First-principles data

Mg$_2$Zn$_4$S$_2$Te$_3$Se (C2) | HISS (remark: doubtful: it includes the strain energy of another functional's geometry) | energy of mixing ΔE$_{mix}$ (reference states: MgZn$_2$SSe$_2$ and MgZn$_2$STe$_2$, both in space group Imm2): 0.046 meV per atom